Crystal & Space group & Case & Functional & Remark & Result \\
\hline
Sc₂Mn₃Ge(101̄0) slab & P6₃/mmc, No. 194 & 8.5 Å film & r²SCAN & - & magnetic moment 1.19 μB/atom \\
FeAl₆ & Cmcm, No. 63 & Ta_{Al} center (site 2 of 3), 1 in 24 & AM05 & - & DOS near EF (about ±0.4 eV) 0.364 states/eV per atom \\
In₂Ga₅P₄As₃ & Cm, No. 8 & Zn_{Ga} center (site 2 of 5), 1 in 10 & PET-MAD-S 1.6 (machine-learned potential) & - & ΔE_sub 0.48 eV \\
L10 VRh & - & Mn_{V} center, 1 in 16 & SevenNet-l3i5 (machine-learned potential) & - & ΔE_sub -0.12 eV \\
BaTiBi₃ & P6₃/mmc, No. 194 & - & GGA-PBEsol & - & DOS near EF (about ±0.4 eV) 0.649 states/eV per atom \\
ScNiCu & Cmcm, No. 63 & - & GGA-PBEsol & - & K0 129 GPa \\
Mo3ReS6Te2 & P1 & I substituting for S (site 6 of 6), 1 in 12 & PET-OMAD-S (machine-learned potential) & doubtful: it includes the strain energy of another functional's geometry & ΔE_sub 1.48 eV \\
ordered Cs₁.₅Rb₀.₅K₀.₅Na₀.₅As & P3m1, No. 156 & - & HSE & - & formation energy -0.33 eV atom⁻¹ \\